Simulation summary

In2Ga3P2As3 (Imm2), +2% biaxial strain in the (001) plane
functional: optB88-vdW
elastic strain energy: 5.473 meV/atom
average in-plane stress (tensile positive): 1.688 GPa

CuNaBa4O6 (C2/m, no. 12)
functional: PBEsol
remark: doubtful
average electron effective mass: 3.98 m_e

ScGdO3 (Pnma, no. 62), -3% uniaxial strain along [001]
functional: PBEsol
calculated band gap Eg: 3.3 eV

β-AlCo
functional: r2SCAN
bulk modulus: 200 GPa
observed: bulk modulus 162 GPa (CsCl type)

B2PAs (P-4m2, no. 115)
functional: DSH
calculated lowest direct bandgap: 2.021 eV

NiTa (P4/nmm, no. 129)
functional: AM05
remark: without LO-TO splitting
top zone-centre optical mode: 228 cm⁻¹

ε-TiO, -2.4% biaxial strain in the (10-10) plane, other dimensions held
functional: PET-MAD-S 1.6 (machine-learned potential)
lowest optical phonon frequency at Γ (imaginary shown as negative): 282.6 cm⁻¹

ErMnNi4 (F-43m)
functional: PET-OMat-S (machine-learned potential)
atomic volume: 14 Å³ per atom

La3K3S3Te2Se (Cm, no. 8)
functional: HSE06
remark: doubtful: it includes the strain energy of another functional's geometry
excess enthalpy over a mechanical mixture of R3m KLaSSe and R3m KLaSTe: 3.707 meV/atom

PdHf2N (R3m, no. 160)
functional: PBEsol
ρ × λ (directional average): 17.31 10⁻¹⁶ Ω m²
in-plane ρλ product: 12.85 10⁻¹⁶ Ω m²
ρ × λ parallel to the c axis: 56.58 10⁻¹⁶ Ω m²
Poisson's ratio (Voigt–Reuss–Hill average): 0.325
polycrystalline longitudinal sound velocity: 4.680 km s⁻¹
speed of sound (shear waves, polycrystal): 2.382 km s⁻¹

Mg5CdTe2SSe3 (Pmm2)
functional: r2SCAN
remark: doubtful: the cell and its end members may not have kept one structure
excess enthalpy over a mechanical mixture of Pmm2 Mg5CdS3Se3 and Pmm2 Mg5CdTe3Se3: 16.78 meV/atom

GaVHf (P4/nmm, no. 129)
functional: r2SCAN
calculated band gap Eg: 0.0 eV